* hexagonal WMoN2 in #194, Mo-site Sn, 25% Sn-doped: GGA-PBE mean dopant-site bond length (CN = 6) 2.687 Å, relative variation of the volume per atom 7.782 %
* thortveitite-type In2Ge2O7 in #12, In-site Si, site fraction 1/6: GGA-PBE mean dopant-site bond length (CN = 6) 1.837 Å, relative variation of the volume per atom -4.067 %